{"compound": "clean β-Si3N4(0001) slab", "system": "surface N atom (bonded to 2 Si, and to 2 B of the adsorbate; 0.1 Å below the adsorbate-free surface's top heavy atom) beside reacted B2H6 (split into B2H5 (on N and Si) and H (on Si)), 0.67 nm⁻² coverage", "method": "r²SCAN+rVV10", "remark": "the surface is metastable, as it has a lower form; other products may be lower", "r(N-Si) [angstrom]": 1.83, "distance from N to the nearest B atom of the adsorbate [angstrom]": 1.54, "d_max(N–B_ads) [angstrom]": 1.59}